We ran r²SCAN on CsAl(CN<sub>2</sub>)<sub>2</sub> [P4<sub>1</sub>22, #91] and found that its K<sub>0</sub> is 22 GPa.
When the (001) surface of Hf4Ta8Sb3As [Cm] is calculated with r²SCAN, the surface energy σ is 1.3 J/m^2.